DFT results

TASK run on interstitial H near the a-HfO2/a-In2O3 interface, 6.8 Å inside a-In2O3 from interface 2, coordinated by 1 O (q = +1) or 2 In (q = -1) (remark: one site in one model; a metastable level in HSE06; not converged with the cell's size; its depth differs with its charge; the same calculation in HSE06 missed its lab check) finished: transition level above valence band of amorphous In2O3 (0/-1) = 0.79 eV